Computed values

- sapphire (Al2O3), C-on-O substitution next to a Si-on-Al substitution (C_O–Si_Al), charge 0, spin 1/2, about C1 symmetry, nucleus: Al with 5 O at 1.88 to 2.02 Å and 1 C at 1.92 Å, 1.92 Å from the atom with the most spin: DD-PBE0 on HSE06 geometries quadrupole coupling eQVzz/h of ²⁷Al -13.3 MHz, net spin on the atom (in its Voronoi cell) 0.013 electrons
- wurtzite AlN (P63mc), Zr on Al's site next to a vacancy of N, charge +1, spin 1/2, about Cs symmetry, nucleus: Al with 3 N at 1.86 to 1.90 Å, 3.04 Å from the atom with the most spin, mean of 2 alike: r2SCAN on HSE06 geometries quadrupole coupling eQVzz/h of ²⁷Al 9.45 MHz, net spin on the atom (in its Voronoi cell) 0.049 electrons